Calculated properties

* Na2(NO3)I (#155): r²SCAN energy of formation -1.11 eV per atom
* La2Ni2I (#2): r²SCAN energy of formation -0.78 eV per atom